First-principles data

We ran r2SCAN+rVV10 on one O atom on a free-standing h-BN sheet, one layer thick, with a 21.8° tilt boundary of pentagonal and heptagonal rings containing B–B bonds (side-asymmetric relaxed defect, upper side defined by convention) (remark: r2SCAN+rVV10 missed the one such barrier measured; bonds of the sheet break open) and found that its transition-state energy for permeation relative to the free atom is -4.77 eV, its saddle-point energy for passage through the sheet, referenced to ½ O$_2$ is -1.97 eV and its E$_{TS}$ for crossing the sheet vs an adatom on the pristine sheet is -3.23 eV.
When one Ca adatom on free-standing monolayer 1H-MoS$_2$ with a pore made by emptying the three S columns around one ring is calculated with RPBE on r2SCAN+rVV10 geometries (remark: the same calculation in r2SCAN+rVV10 missed its lab check), the transition-state energy for penetration relative to the free atom is -0.89 eV and the ΔE$_{TS}$ for passing through the sheet (ref. adatom on pristine sheet) is -0.14 eV.
We ran HSE06-D3(BJ) on r2SCAN+rVV10 geometries on one P atom on free-standing monolayer 1H-WS2 with two S vacancies, one in each face and as close as they can be (remark: r2SCAN+rVV10 missed the one such barrier measured; bonds of the sheet break open; partly strain, at r2SCAN+rVV10's lattice constant) and found that its transition-state energy for permeation relative to the free atom is -2.64 eV and its E$_{TS}$ for crossing the sheet vs an adatom on the pristine sheet is -1.96 eV.
We ran r2SCAN+rVV10 on one P atom on free-standing monolayer h-BN with a six-atom hole (one ring) (remark: not checked against measurements; roughly relaxed, and needn't be a minimum or a saddle) and found that its ΔE vs free atom at the neck of the widest channel is -1.79 eV.
We ran r2SCAN+rVV10 on single V atom on free-standing monolayer 1H-MoSe$_2$ with one Se of the top layer substituted by O (remark: this method missed its lab check) and found that its transition-state energy for penetration relative to the free atom is -0.46 eV, its E$_{TS}$ for penetration vs. bulk V is 4.46 eV and its ΔE$_{TS}$ for passing through the sheet (ref. adatom on pristine sheet) is 1.52 eV.
When one F atom on free-standing monolayer h-BN with a four-atom hole (one N and its three neighbours) whose 6 rim atoms each carry one H is calculated with r2SCAN+rVV10 (remark: not checked against measurements; roughly relaxed, and needn't be a minimum or a saddle), the ΔE vs free atom at the neck of the widest channel is -1.85 eV.
When one Pt atom on free-standing pristine monolayer 1H-WSe2, at 2% biaxial tension is calculated with r2SCAN+rVV10 (remark: this method missed its lab check; the top is a crossing of two electronic states), the transition-state energy for penetration relative to the free atom is -1.12 eV and the E$_{TS}$ for penetration vs. bulk Pt is 4.99 eV.
We ran RPBE-D3(0) on r2SCAN+rVV10 geometries on a lone H atom on free-standing graphene missing two adjacent carbon atoms (remark: r2SCAN+rVV10 missed the one such barrier measured; partly strain, at r2SCAN+rVV10's lattice constant) and found that its transition-state energy for permeation relative to the free atom is -2.07 eV, its saddle-point energy for passage through the sheet, referenced to ½ H$_2$ is 0.22 eV and its E$_{TS}$ for crossing the sheet vs an adatom on the pristine sheet is -1.24 eV.
We ran r2SCAN+rVV10 on one Mo atom on free-standing monolayer 1H-MoS2 with two neighbouring empty S columns (remark: this method missed its lab check) and found that its transition-state energy for penetration relative to the free atom is -3.17 eV, its E$_{TS}$ for penetration vs. bulk Mo is 2.82 eV and its ΔE$_{TS}$ for passing through the sheet (ref. adatom on pristine sheet) is -1.99 eV.
When one N atom on free-standing graphene with a six-atom hole (one ring) whose 6 rim atoms are replaced by O is calculated with r2SCAN+rVV10 (remark: r2SCAN+rVV10 missed the one such barrier measured; bonds of the sheet break open), the transition-state energy for permeation relative to the free atom is -1.54 eV, the saddle-point energy for passage through the sheet, referenced to ½ N$_2$ is 3.23 eV and the E$_{TS}$ for crossing the sheet vs an adatom on the pristine sheet is -1.09 eV.
We ran rev-vdW-DF2 on r2SCAN+rVV10 geometries on a single S atom on free-standing single-layer 1H-WSe$_2$ with a monovacancy in the upper Se plane (remark: r2SCAN+rVV10 missed the one such barrier measured; bonds of the sheet break open; partly strain, at r2SCAN+rVV10's lattice constant) and found that its transition-state energy for permeation relative to the free atom is 0.34 eV and its E$_{TS}$ for crossing the sheet vs an adatom on the pristine sheet is 2.13 eV.
When one C atom on free-standing pristine graphene is calculated with rev-vdW-DF2 on r2SCAN+rVV10 geometries (remark: r2SCAN+rVV10 missed the one such barrier measured; bonds of the sheet break open; changing places with one of the sheet's atoms may be far easier; changing places with one of the sheet's atoms is probably far easier; partly strain, at r2SCAN+rVV10's lattice constant), the transition-state energy for permeation relative to the free atom is 1.25 eV.
When one O atom on free-standing graphene with a six-atom hole (one ring) whose 6 rim atoms are replaced by O is calculated with r2SCAN+rVV10 (remark: not checked against measurements; roughly relaxed, and needn't be a minimum or a saddle), the ΔE vs free atom at the neck of the widest channel is -0.21 eV.
We ran rev-vdW-DF2 on r2SCAN+rVV10 geometries on one Sc atom on free-standing monolayer InSe with one Se vacancy in the upper face (remark: the same calculation in r2SCAN+rVV10 missed its lab check) and found that its transition-state energy for penetration relative to the free atom is -2.78 eV and its ΔE$_{TS}$ for passing through the sheet (ref. adatom on pristine sheet) is 0.45 eV.